Formula, Space group, Functional, Remark, Energy of mixing from TiO2 and SiO2 in the I41/amd structure [meV/atom]
O4 Si1 Ti1, "I-4m2, No. 119", DFT (PBEsol), -, 37.86
O8 Si1 Ti3, "C222, No. 21", DFT (r2SCAN), doubtful: it includes the strain energy of another functional's geometry, 30.97